Calculated properties

alpha-quartz SiO2 (P3_221), boron–phosphorus complex (B_{Si}–P_{Si}), charge +1, spin 1/2, about C1 symmetry, nucleus: O with 1 B at 1.46 Å and 1 Si at 1.67 Å, 2.17 Å from the atom with the most spin by PBEsol on HSE06 geometries -> isotropic ¹⁷O HFCC -26.8 MHz, axial component of the ¹⁷O hyperfine tensor, (A∥ − A_iso)/2 -57.2 MHz, ¹⁷O C_Q 6.48 MHz, spin density integrated over the atom's Voronoi cell 0.361 electrons